{"compound": "clean Si(111)-(2×2) with adatoms", "system": "reaction B(CH3)3(g) → B(CH3)2* + CH3* (dissociative adsorption; B(CH3)2 goes to the Si rest atom and CH3 to the Si adatom) at an adatom and the nearest rest atom (bare Si and bare Si), 1.54 nm² cell", "method": "r²SCAN+rVV10", "R(B-Si) in the transition-state geometry, new bond [angstrom]": 2.14, "R(C-Si) in the transition-state geometry, new bond [angstrom]": 2.31, "TS bond length of the B–C bond that is cleaved [angstrom]": 1.92, "lower bound on the TS imaginary frequency [cm⁻¹]": 584}